DFT results

Sr$_3$GeO (Imma) by r²SCAN → cell length a 7.119 Å, cell parameter along the b axis 10.09 Å, unit-cell parameter c 7.157 Å
Pd$_3$Sn$_2$S$_2$ (I2$_1$3), substitutional Bi impurity at the Sn site, 1 in 8 by GAM → DOS near E$_F$ (about ±0.4 eV) 0.332 states/eV per atom
Ag3Zn3Al2 (C2/m) by r²SCAN → DOS near E$_F$ (about ±0.4 eV) 0.234 states/eV per atom
UBi2O6 (P-3m1), (11-20) surface, 7.8 Å film by HSE06 → γ$_{surf}$ 0.40 J/m^2
L12 Fe3Pt (Pm-3m) by LDA → DOS near E$_F$ (about ±0.4 eV) 1.581 states/eV per atom, spin polarization around the Fermi energy -1.25 %, maximum atom-resolved spin moment 2.349 μ_B [experiment: ordered moment = 2.7 μB (ordered fcc, for Fe)]
Ti$_2$TaNb$_8$ (C2/m), (110) surface plane, 8.6 Å film by r²SCAN+D3(BJ)-ATM → DOS near E$_F$ (about ±0.2 eV) 1.339 states/eV per atom
YTi2Co2 (I4/mmm), (100) surface, 8.2 Å film by HISS → DOS near E$_F$ (about ±0.2 eV) 0.645 states/eV per atom
TiAlN (I-4m2), substitutional Cr impurity at the Ti site, 1 in 10 by r²SCAN → DOS near E$_F$ (about ±0.4 eV) 0.450 states/eV per atom, spin polarization around the Fermi energy 0.59 %, net magnetic moment of the simulation cell (spin only) 0.715 μ_B, maximum atom-resolved spin moment 2.381 μ_B
TaIr (P4/mmm), (110) surface plane, 6.0 Å film by LDA → WF 4.51 eV
9R-BaRuO3 (R-3m), Al substituting for Ru (site 1 of 2), 1 in 6 by r²SCAN → cell length a 5.747 Å, unit-cell parameter c 21.40 Å, mean dopant–neighbour distance over the 6 closest atoms 1.915 Å, volumetric strain based on volume per atom -0.868 %
Ca$_2$Pd$_3$Bi (R-3m), substitutional Sr impurity at the Ca site, 6.25% Sr by r²SCAN → DOS near E$_F$ (about ±0.4 eV) 0.437 states/eV per atom
LiBaAlF6 (P312) by r²SCAN (remark: doubtful) → harmonic average of the effective mass of holes over crystal directions 3.211 m₀
Sr$_5$Si$_4$ (C2/m) by r²SCAN → theoretical E$_{gap}$ 0.00 eV
PbTe2 (Pnnm), (001) surface, 9.5 Å film by HSE06 → theoretical E$_{gap}$ 1.12 eV
Sc4Ag2ZnGa (R-3m), (11-20) surface, 11.8 Å film by HSE06 → DOS near E$_F$ (about ±0.2 eV) 0.578 states/eV per atom
Ca$_3$Ag$_7$Zn$_2$ (C2/m), neutral Ag antisite on the Ca site (20-fold site), 36-atom cell by PBEsol → DOS near E$_F$ (about ±0.4 eV) 0.448 states/eV per atom
Cu2SmSi2 (C2/m), germanium on the silicon site, 1 of 12 replaced by PET-OMat-S (machine-learned potential) → substitution energy 0.17 eV
InGa3TeSe2S (Pm) by HSE06+D3 → average volume per atom 26.8 A^3/atom
BaIn$_4$Ge$_2$ (P4$_2$/mnm), substitutional Sn impurity at the Ge site, 1 in 8 by r²SCAN+SOC → DOS near E$_F$ (about ±0.4 eV) 0.446 states/eV per atom
RhAu$_3$Cu$_4$ (C2/m), (100) surface plane, 6.0 Å film by r²SCAN → WF 4.97 eV
Na$_2$BeGeSe$_4$ (I-4), substitutional Si impurity at the Ge site, 1 in 4 by PBEsol → substitution energy -0.57 eV
Ni$_6$AuZn$_5$ (P2/m), neutral Au antisite on the Ni site (next to 2 Au, 4 Ni and 6 Zn), 24-atom cell, from the pure elements by r²SCAN → formation energy E$_f$ 0.53 eV
Y$_2$Co$_2$Ga (P4/mbm) by PBEsol → longitudinal wave velocity of the polycrystalline aggregate 4.663 km s⁻¹, polycrystalline transverse sound velocity 2.411 km s⁻¹, elastic Debye temperature θ$_D$ 308.2 K
TiNi$_6$Zn (P4/mmm), neutral vacant Ti site, 32-atom cell, from the pure elements by r²SCAN → formation energy E$_f$ 3.82 eV
Ni$_2$Zr$_2$Ge$_3$ (P2$_1$/m) by LDA → DOS near E$_F$ (about ±0.4 eV) 0.496 states/eV per atom
MgAg2SiSSe3 (Cm) by EV93 → theoretical maximum gap around the Fermi energy 1.468 eV, theoretical HOMO-LUMO energy gap ΔE$_{HL}$ 1.468 eV
BaZn$_2$Si$_2$ (I4/mmm), (100) surface plane, 8.9 Å film by r²SCAN → γ$_{surf}$ 0.84 J/m^2
2H-copper aluminum dioxide, substitutional Ru impurity at the Al site, 5.56% Ru by PBE0-1/3 (remark: doubtful) → theoretical maximum gap around the Fermi energy 4.027 eV
BaPd2Al5 (Immm), (010) surface, 7.3 Å film by BEEF-vdW → DOS near E$_F$ (about ±0.2 eV) 0.653 states/eV per atom
ordered Sc$_{0.375}$Ga$_{0.625}$N (I-4m2) by LDA → ΔE$_{mix}$ vs. F-43m ScN and F-43m GaN 82.57 meV/atom, harmonic average of the effective mass of holes over crystal directions 1.500 m₀
FePSe (P2$_1$/c), (001) surface plane, 10.6 Å film by r²SCAN+rVV10 → γ$_{surf}$ 0.90 J/m^2
Ca$_3$RhCu (Pmmn), (001) surface plane, 6.5 Å film by GAM (remark: doubtful) → DOS near E$_F$ (about ±0.2 eV) 0.569 states/eV per atom